Calculated properties

When Ar in an interstitial position (Ar_i) in anatase TiO2 is calculated with HSE06 (remark: the carriers may be the host's own; a lower state may be missing; this method missed its lab check), the lowest stable net charge is 0.00 e.
When a surface F atom (bonded to Ga; accepting an H bond from N; level with the surface's top heavy atom; one of 6 alike) of GaN(10-10), with one F on each top Ga and one H on each top N is calculated with r2SCAN on r2SCAN+rVV10 geometries, the Q_Bader of F (ground state) is -0.73 e and the Bader charge of F with the core hole (hole charge included) is 0.02 e.
We ran LAK on r2SCAN geometries on an In atom (bonded to 5 O; 3.92 Å from the defect) at an O vacancy (charge 0; the missing O was bonded to 1 In, 2 Ga and 1 Zn; nearest metals Ga at 1.6 Å, In at 2.1 Å, Ga at 2.2 Å, Zn at 2.5 Å and Ga at 2.9 Å) in a-InGaZnO4 (low density, 4.75 g/cc) (remark: such values missed their lab check, which had only other elements; a learned potential made the glass) and found that its QCC C_Q for In-115 is -185 MHz.
We ran harmonic transition-state theory on rev-vdW-DF2 on CH3C(ads) → CH2C(ads) + H(ads) on Al-terminated γ-TiAl(110) (remark: this method missed its lab check on barriers) and found that its log₁₀ of the forward rate constant k_f (s⁻¹) at 200 °C is 4.3, its log₁₀ of the forward rate constant k_f (s⁻¹) at 300 °C is 5.7, its log₁₀ of the forward rate constant k_f (s⁻¹) at 400 °C is 6.6 and its 300 °C reverse rate constant per site at unit coverages, log10(k/s⁻¹) is 5.3.
We ran PBEsol on Zn substituting for Si (Zn_Si) in beta-Si3N4 (q = -2) (remark: its small supercell probably lowers the symmetry) and found that its radial distance R of the 3 nearest N atoms from Zn is 1.92 angstrom, its k_stretch(Zn–N) for the 3 nearest N atoms is 9.1 eV/Å², its 4th shortest Zn–N interatomic distance is 1.93 angstrom and its spring constant along the line from zinc to the 4th closest nitrogen atom is 8.3 eV/Å².
When Hf(MeCp)2Me(OMe) adsorbed on amorphous Si2N2O with 1.7 NH2, 3.4 OH and 3.4 NH per nm² (adsorbed as the whole molecule, 0.85 per square nanometre) is calculated with RPBE-D3//r2SCAN+rVV10 (remark: not checked against measurements; one small patch, and a learned potential made the glass; the surface is metastable, as it has a lower form), the energy of adsorption, negative when adsorption is favorable is -1.10 eV.
We ran r2SCAN+rVV10 on Ag_5 cluster on the clean ZrN(100) surface (most stable 3D or vertical isomer) (remark: the program warned about an electronic state) and found that its shortest Ag-Ag bond length in the cluster is 2.68 angstrom, its shortest interatomic distance to N in the surface is 2.40 angstrom, its overall charge state of the cluster from Bader charge analysis is -1.05 e, its Hirshfeld net spin population N↑ − N↓ of the cluster is 0.0 Bohr magnetons and its adhesion energy of the cluster to the support, without cluster relaxation energy (positive = attractive) is 5.56 eV.
When [MoO(O2)3]²⁻(aq) (roughly pentagonal bipyramidal, singlet, ligand bound by 6 O; ligand, in any protonation state: peroxide) is calculated with ωB97M-V/SMD//B3LYP-D4 with no outer waters, the lowest Wiberg bond order from Mo to the ligand's O is 0.52, the highest Wiberg bond order from Mo to the ligand's O is 0.69 and the Mo–oxo Wiberg bond index is 1.67.
When In substituting for Cd (In_Cd) in greenockite (CdS) is calculated with HSE06, the closest indium–sulfur distance, charge state +1 is 2.49 angstrom and the In off-site displacement, q = +1 is 0.01 angstrom.
We ran HSE06 on r2SCAN geometries on an O atom (bonded to 2 In and 2 Zn; 2.95 Å from the defect) at an O vacancy holding one H (charge +1; as H on metal; the missing O was bonded to 2 In and 2 Ga; nearest metals Ga at 1.8 Å, Ga at 2.1 Å, In at 2.5 Å, In at 2.5 Å and Zn at 3.2 Å) in a-In–Ga–Zn–O with cation ratio In:Ga:Zn = 4:2:3 (remark: such values missed their lab check; a learned potential made the glass) and found that its ¹⁷O NMR quadrupolar coupling parameter C_Q is -2.17 MHz.
When the gas-phase dissociative ionization e⁻ + BH2(SMe) → BH2⁺ + SMe + 2 e⁻ is calculated with r2SCAN-D4//ωB97X-D3(BJ) (remark: not checked against measurements), the thermodynamic threshold (T = 0 K) is 13.17 eV.
When the growth-type intrinsic stacking fault (I1) on (0001) in SiC (space group No. 186) is calculated with PBEsol on r2SCAN geometries (remark: not checked against measurements), the planar fault energy is -24.6 mJ/m².
We ran PBEsol on polar orthorhombic (Pca21) HfO2 with Pb on 6.25% of the cation sites and compensating vacancies on 3.12% of the O sites (stress-free, one quasi-random Hf30Pb2O62 cell) and found that its mean static k value at fixed strain is 23.3, its static dielectric constant along the long a axis at fixed strain is 21.6, its ε_22(0), electronic plus ionic, at fixed strain is 24.1 and its static dielectric constant along the polar c axis at fixed strain is 24.1.
When aqueous F⁻ attack on cluster-modeled low-k organosilicate (SiF3-CH3) with Si-C bond rupture (1 further explicit water, etchant at 1 mol/L, associative path) is calculated with ωB97M-V/C-PCM//B3LYP-D4 (remark: this method missed its lab check; no saddle was found, so a constrained structure stands in for it; in ωB97M-V/SMD it lies below a neighboring minimum, so is no barrier from that side; with so few waters the separated reactants lie too high, so the etchant seems too reactive), the relative Gibbs energy of TS1 (Si-F formation, 25 °C, separated reactants taken as zero) is 29.7 kJ mol⁻¹.
When the reaction O-H* + Ru(tmm)(CO)3 → O-Ru(CO)3(tmm·H)* (Ru(tmm)(CO)3 = tricarbonyl(trimethylenemethane)ruthenium) at a full inhibitor layer of 3-hexyne (bound by hexyne + H* → C6H11*; 2.5 per nm²), less one molecule per cell, on amorphous HfO2 film surface with an areal OH density of 6.7/nm² (surface cell area 1.19 nm²) is calculated with ωB97M-V//r2SCAN+rVV10 (remark: not checked against measurements; one patch of a glass that a learned potential made), the ΔE_rxn (separated reactants → adsorbed products) is -0.31 eV.
When the bond scission of adsorbed BCl3 that gives BCl2* and Cl* on molybdenum (321) is calculated with rev-vdW-DF2 (remark: a reactant or product has no intact minimum), the Cl-B separation at the saddle point for the dissociating bond is 2.10 angstrom, the magnitude of the imaginary vibrational wavenumber at the saddle point, slab kept rigid is 137 cm-1, the net adsorbate charge at the transition state from Bader analysis is -0.94 e and the ZPE(TS) − ZPE(reactant state) is -0.02 eV.